Computed values

rev-vdW-DF2 gives Sb substituting for As (4-fold site) in Ca2TiRh4As3 (P-4m2) (1 in 9) a D(E) averaged from about 0.4 eV below to about 0.4 eV above EF of 0.622 states/eV per atom. AM05 predicts that Zn substituting for Ru (ZnRu) in marcasite-type ruthenium dinitride (1 out of 8) has a D(E) averaged from about 0.4 eV below to about 0.4 eV above EF of 0.416 states/eV per atom. r2SCAN predicts that Ni substituting for Co in CoPtGeSi (Pmc21) (1 in 8) has a D(E) averaged from about 0.4 eV below to about 0.4 eV above EF of 0.245 states/eV per atom. r2SCAN predicts that Ta substituting for Nb in TiNbWAl9 (Cm) (1 in 5) has a D(E) averaged from about 0.4 eV below to about 0.4 eV above EF of 0.219 states/eV per atom. r²SCAN+SOC gives TiMoSi (P31m) a D(E) averaged from about 0.4 eV below to about 0.4 eV above EF of 0.780 states/eV per atom. BEEF-vdW gives a neutral Sn vacancy in Ag3Sn (I4/mmm) (32-atom cell) a D(E) averaged from about 0.4 eV below to about 0.4 eV above EF of 0.277 states/eV per atom. r2SCAN gives a neutral missing Li atom (VLi) in LiPtIn2 (Fm-3m) (32 atoms/cell) a D(E) averaged from about 0.4 eV below to about 0.4 eV above EF of 0.237 states/eV per atom. HSE06 gives N substituting for B (NB) (next to 4 Ru) in Ca2Ru3CoB4 (P-4m2) (1 out of 16) a D(E) averaged from about 0.4 eV below to about 0.4 eV above EF of 0.232 states/eV per atom. WC predicts that CuInHfO4 (Pmc2_1) has a D(E) averaged from about 0.4 eV below to about 0.4 eV above EF of 0.210 states/eV per atom. PBEsol predicts that Ta substituting for Nb (TaNb) (site 1 of 5) in Nb14MoRh (P4/mmm) (1 out of 28) has a D(E) averaged from about 0.4 eV below to about 0.4 eV above EF of 1.016 states/eV per atom. r2SCAN predicts that neutral Zr on the Mg site (ZrMg) in MgZrGa2 (P4/mmm) (32 atoms/cell) has a D(E) averaged from about 0.4 eV below to about 0.4 eV above EF of 0.355 states/eV per atom. GAM predicts that CuAu3Ag6 (C2) (remark: doubtful: the k-mesh, or the interpolation on it, may be too coarse) has a D(E) averaged from about 0.4 eV below to about 0.4 eV above EF of 0.260 states/eV per atom.